Calculated properties

According to r2SCAN meta-GGA, Pb2CGe (P-4m2) has an atomic volume of 25.0 Å3/atom.
At the SevenNet-l3i5 (machine-learned potential) level, Zr6CB5 (C2/m) shows an atomic volume of 14.5 Å3/atom.